| compound | symmetry | experiment | functional | remark | calculated band gap E_g [eV] |
|---|---|---|---|---|---|
| La2CSe | R-3m | - | r2SCAN | - | 0.0 |
| HfSe5 | Cmcm | - | HSE06 | - | 0.0 |
| Sr2CuRuO6 | C2/m | - | HSE06 | - | 1.4 |
| K6MnF8 | Fm-3m | - | HSE06 | - | 4.5 |
| InTeBr | P21/c | - | HSE06 | - | 2.5 |
| Na3Fe2S4 | Pnma | - | HSE06 | - | 2.6 |
| C11H12N2O | P21 | - | HSE06 | - | 4.5 |
| Na5Fe2(CO3)2(PO4)2 | Pm | - | r²SCAN+U | - | 0.7 |
| Hf3Ru4Ge | Pmmm | - | r2SCAN | - | 0.0 |
| Pd3PtSb2 | Cmc21 | - | r2SCAN | - | 0.0 |
| Ca2Pd4GeSi3 | P-4m2 | - | r2SCAN | - | 0.0 |
| Cs2PtBrCl5 | I4mm | - | HSE06 | - | 2.9 |
| GaCrVO6 | P42nm | - | r²SCAN+U | - | 0.3 |
| PmTb2HoN4 | P2/m | - | r2SCAN | 4f levels left out | 0.3 |
| CuScGeTe3 | Cmcm | - | r²SCAN+rVV10 | - | 0.0 |
| Tl2CeGeSe4 | P2/m | - | HSE06 | - | 0.9 |
| tetragonal sodium niobium oxide | P4/mbm | NaNbO3 (Pbcm): band gap = 3.4 eV (photoconductivity) | HSE06 | - | 3.0 |
| NiV3O8 | P1 | - | HSE06 | - | 2.0 |
| K3Ce3US8 | R-3m | - | r²SCAN+rVV10 | - | 0.3 |
| C4H8MnN2O6 | C2/c | - | HSE06 | - | 4.8 |
| LiCaRhF6 | P-31c | - | HSE06 | - | 4.7 |
| K2NpI4Cl2 | C2/m | - | HSE06 | - | 2.2 |
| Cs3NpS4 | Cmmm | - | r²SCAN+rVV10 | - | 0.8 |
| V2Ni9Ag | P4/mmm | - | r2SCAN | - | 0.0 |